Simulation summary

Mo4S3Se5 (P3m1, No. 156), +1.6% biaxial strain parallel to (0001), zero out-of-plane strain by PBE+D3(BJ) -> mean distance to the closest neighbouring atom 2.477 Å, minimum first-shell coordination distance d_min of Mo 2.421 Å, longest Mo bond length in the first coordination shell 2.537 Å
ScAuZn (Cmcm, No. 63), cell parameters taken from ScPdZn by PBEsol -> mean distance to the closest neighbouring atom 2.675 Å, mean bond length between the Au site and its 11 nearest neighbours 2.814 Å
CaMnBi2 (P4/nmm, No. 129), +3.6% biaxial strain parallel to (100), zero out-of-plane strain by PBEsol -> mean distance to the closest neighbouring atom 3.054 Å, minimum first-shell coordination distance d_min of Ca 3.415 Å, longest Ca bond length in the first coordination shell 3.693 Å
ScInN2 (Cm, No. 8), under uniaxial strain of -3.6% in the [100] direction, other dimensions fixed by PBEsol -> mean distance to the closest neighbouring atom 2.184 Å, minimum first-shell coordination distance d_min of In 2.196 Å, longest In bond length in the first coordination shell 2.335 Å
SiC (carborundum) (P3m1, No. 156), +2.4% biaxial strain parallel to (10-10), zero out-of-plane strain by PBEsol -> mean distance to the closest neighbouring atom 1.901 Å, minimum first-shell coordination distance d_min of C 1.899 Å, longest C bond length in the first coordination shell 1.934 Å
Zn2SSe (P3m1, No. 156), +2.4% biaxial strain parallel to (0001), zero out-of-plane strain by PBEsol -> mean distance to the closest neighbouring atom 2.389 Å, minimum first-shell coordination distance d_min of Zn 2.340 Å, longest Zn bond length in the first coordination shell 2.474 Å
TiSSe, two-dimensional crystal, cell parameters taken from SnSSe by PBEsol -> mean distance to the closest neighbouring atom 2.424 Å, thickness t measured between outermost atomic centres 2.834 Å, mean bond length between the Ti site and its 6 nearest neighbours 2.537 Å
ThHf2O6 (C2/c, No. 15), cell parameters taken from ThTi2O6 by r2SCAN -> mean distance to the closest neighbouring atom 2.018 Å, mean bond length between the Hf site and its 6 nearest neighbours 2.035 Å
CoPb2TeO6 (Fm-3m, No. 225) by PBE (remark: not the ground state; doubtful) -> mean distance to the closest neighbouring atom 2.174 Å
LiPdCu (Imma, No. 74), cell parameters taken from LiAuCu by PBE -> mean distance to the closest neighbouring atom 2.672 Å, mean bond length between the Pd site and its 12 nearest neighbours 2.817 Å
CoFe (P-3m1, No. 164), -1.5% biaxial strain parallel to (10-10), zero out-of-plane strain by PBEsol (remark: doubtful) -> mean distance to the closest neighbouring atom 2.371 Å, minimum first-shell coordination distance d_min of Co 2.398 Å, longest Co bond length in the first coordination shell 2.442 Å
B2 PdMn (Pm-3m), +3% biaxial strain in the (110) plane, other dimensions held by PBEsol -> mean distance to the closest neighbouring atom 2.668 Å, minimum first-shell coordination distance d_min of Pd 2.668 Å, longest Pd bond length in the first coordination shell 2.720 Å
Y2ScTaO7 (Cmmm, No. 65), cell parameters taken from La2ScTaO7 by PBE -> mean distance to the closest neighbouring atom 2.149 Å, mean bond length between the Y site and its 6 nearest neighbours 2.367 Å
ScGaN2 (C2/m, No. 12), cell parameters taken from ScInN2 by LDA -> mean distance to the closest neighbouring atom 2.182 Å, mean bond length between the Ga site and its 6 nearest neighbours 2.244 Å
Pt3Ni3Ge2Si (Pm, No. 6), -4.5% biaxial strain parallel to (001), zero out-of-plane strain by PBEsol -> mean distance to the closest neighbouring atom 2.294 Å, minimum first-shell coordination distance d_min of Ge 2.242 Å, longest Ge bond length in the first coordination shell 2.676 Å
SnPt2Se6, two-dimensional crystal, in-plane ε_xx = ε_yy = +2% by PBEsol -> mean distance to the closest neighbouring atom 2.532 Å, thickness t measured between outermost atomic centres 2.939 Å, minimum first-shell coordination distance d_min of Se 2.505 Å, longest Se bond length in the first coordination shell 2.726 Å
Sn3SeTe2 (C2/m), +1.6% uniaxial strain along [010], other dimensions held by r2SCAN -> mean distance to the closest neighbouring atom 3.081 Å, minimum first-shell coordination distance d_min of Sn 3.030 Å, longest Sn bond length in the first coordination shell 3.238 Å
Nb2AlC (P6_3/mmc, No. 194), cell parameters taken from Zr2AlC by r2SCAN -> mean distance to the closest neighbouring atom 2.472 Å, mean bond length between the Nb site and its 3 nearest neighbours 2.259 Å
InAlSb2 (P3m1, No. 156), cell parameters taken from InGaSb2 by PBE -> mean distance to the closest neighbouring atom 2.746 Å, mean bond length between the Al site and its 4 nearest neighbours 2.738 Å
VPbPCl, two-dimensional crystal, cell parameters taken from TaPbPCl by PBE -> mean distance to the closest neighbouring atom 2.498 Å, thickness t measured between outermost atomic centres 5.676 Å, mean bond length between the V site and its 6 nearest neighbours 2.438 Å
FePt2Ni (Cmmm), +2% biaxial strain in the (001) plane, other dimensions held by PBEsol -> mean distance to the closest neighbouring atom 2.658 Å, minimum first-shell coordination distance d_min of Fe 2.658 Å, longest Fe bond length in the first coordination shell 2.755 Å
Ba2TaRuO6 (P4/mmm, No. 123), under uniaxial strain of -3% in the [100] direction, other dimensions fixed by r2SCAN -> mean distance to the closest neighbouring atom 2.130 Å, minimum first-shell coordination distance d_min of Ta 1.962 Å, longest Ta bond length in the first coordination shell 2.035 Å
CoRh (P-6m2), on the lattice of CoFe by PBE -> mean distance to the closest neighbouring atom 2.417 Å, mean bond length between the Rh site and its 12 nearest neighbours 2.436 Å
Ga5BN4P2 (P3m1, No. 156), cell parameters taken from Ga5BN4As2 by r2SCAN -> mean distance to the closest neighbouring atom 1.955 Å, average distance from the P site to its first coordination shell 2.186 Å
Mg2GeSnO6 (Cc, No. 9), +1.5% biaxial strain parallel to (100), zero out-of-plane strain by r2SCAN -> mean distance to the closest neighbouring atom 1.876 Å, minimum first-shell coordination distance d_min of Ge 1.746 Å, longest Ge bond length in the first coordination shell 1.807 Å
PbO (plumbous oxide), two-dimensional crystal by PBEsol -> mean distance to the closest neighbouring atom 2.315 Å, thickness t measured between outermost atomic centres 2.387 Å, lattice parameter a 3.967 Å, mean bond length between the Pb site and its 4 nearest neighbours 2.315 Å
SiGe (P6_3mc, No. 186), +4.5% shear, axes [11-20] and [1-100] by PBE -> mean distance to the closest neighbouring atom 2.410 Å, minimum first-shell coordination distance d_min of Ge 2.409 Å, longest Ge bond length in the first coordination shell 2.463 Å
W3GeSi5 (Cm, No. 8), +3.6% biaxial strain parallel to (001), zero out-of-plane strain by PBEsol -> mean distance to the closest neighbouring atom 2.645 Å, minimum first-shell coordination distance d_min of Si 2.630 Å, longest Si bond length in the first coordination shell 2.766 Å
AuScSe2 (P3m1, No. 156), cell parameters taken from AuAlSe2 by PBEsol -> mean distance to the closest neighbouring atom 2.580 Å, mean bond length between the Sc site and its 4 nearest neighbours 2.605 Å
Ta3Nb2Ru5 (P2/m, No. 10), +6.75% shear, axes [001] and [010] by PBE -> mean distance to the closest neighbouring atom 2.611 Å, minimum first-shell coordination distance d_min of Nb 2.671 Å, longest Nb bond length in the first coordination shell 3.083 Å
HfTi3N4 (P4/mmm, No. 123), +1% biaxial strain parallel to (001), zero out-of-plane strain by PBE -> mean distance to the closest neighbouring atom 2.111 Å, minimum first-shell coordination distance d_min of Hf 2.196 Å, longest Hf bond length in the first coordination shell 2.208 Å
NbWS3Te (P3m1, No. 156), cell parameters taken from NbVS3Te by PBE+D3(BJ) -> mean distance to the closest neighbouring atom 2.490 Å, mean bond length between the W site and its 3 nearest neighbours 2.408 Å